Calculated properties

[MACE-MPA-0 (machine-learned potential)] Ni5Pt2Fe5 (space group No. 12): formation energy per atom = -0.1 eV/atom
[HSE] TaZrC2 (space group No. 166), neutral vacant Ta site, relative to the pure elements, supercell of 32 atoms (remark: doubtful: it includes the strain energy of another functional's geometry): energy of formation = 6.5 eV
[PET-OMAD-S (machine-learned potential)] Sc3As2Te (space group No. 194), substitutional Cl on the Te site, 1 out of 8: ΔE_sub = -0.1 eV
[r²SCAN] AlGa2ScO6 (001) surface (space group No. 15), 10.3 Å thick: specific surface energy = 1.5 J/m2
[LDA] Ga8Sn (space group I4/mmm), (100) surface, 8.7 Å film: work function Φ = 4.3 eV
[HSE] La2SrO4 (space group No. 227), substitutional S on the O site, 1 out of 16: a-axis length = 10.39 Å, average bond length at the dopant site (4 nearest neighbors) = 2.827 Å, ΔV_atom/V_atom = 2.718 %
[HSE] SnCa4P (space group No. 123), substitutional In on the Sn site, 1 out of 4: DOS near EF (about ±0.4 eV) = 0.309 states/eV per atom
[HSE] InScF4 (space group No. 2), substitutional Ga on the Sc site, 1 out of 6: theoretical widest gap in the density of states around EF = 3.643 eV, theoretical HOMO-LUMO energy gap ΔEHL = 3.643 eV